Relaxed structures from a DFT study of the aqueous oxidation of the Ge-Si bond of GeH3-SiH3 (a cluster model of SiGe) by H2SO5; 3 further explicit waters, its parts already together, one-step oxidation

They can include metastable forms and fragments. Learned potentials proposed many of the starting structures.

The reactants' complex (1 Ge, 14 H, 8 O, 1 S and 1 Si atoms, singlet), relaxed in B3LYP-D4 in a continuum of water:
25
pbc="F F F"
Ge -2.556 0.003 0.772
Si -1.585 1.136 2.642
O 1.163 1.924 -0.034
O 0.83 0.672 0.591
S 2.199 -0.189 0.963
O 2.916 -0.346 -0.305
O 2.929 0.573 1.948
O 1.561 -1.403 1.44
O 0.162 1.18 -2.476
O 0.047 -2.661 -0.679
O 1.328 -1.13 -2.258
H -2.317 -1.519 0.871
H -1.977 0.491 -0.569
H -4.083 0.23 0.733
H -2.636 1.36 3.672
H -1.049 2.462 2.244
H -0.505 0.332 3.263
H 0.851 1.754 -0.963
H 2.047 -0.866 -1.605
H 0.366 1.688 -3.279
H -0.809 1.162 -2.415
H -0.889 -2.424 -0.568
H 0.476 -2.379 0.157
H 0.72 -1.775 -1.718
H 0.809 -0.272 -2.426

The products' complex (1 Ge, 14 H, 8 O, 1 S and 1 Si atoms, singlet), relaxed in B3LYP-D4 in a continuum of water:
25
pbc="F F F"
Ge 3.032 -1.81 2.489
Si 0.466 2.255 -2.63
O -0.498 2.039 -1.287
O 2.081 -0.212 2.212
S 0.809 -0.1 1.31
O 1.049 -0.942 0.132
O -0.327 -0.567 2.107
O 0.715 1.326 0.983
O -2.857 0.262 1.416
O -2.435 0.305 -1.1
O -1.045 -1.809 -1.414
H 3.868 -1.42 3.705
H 3.83 -2.022 1.202
H 1.966 -2.876 2.754
H 1.361 3.421 -2.435
H -0.46 2.494 -3.758
H 1.285 1.045 -2.884
H -0.042 1.823 -0.429
H -3.502 -0.411 1.686
H -1.984 -0.057 1.749
H -1.745 1.036 -1.22
H -1.92 -0.574 -1.282
H -2.669 0.291 -0.093
H -0.732 -1.933 -2.324
H -0.245 -1.564 -0.889
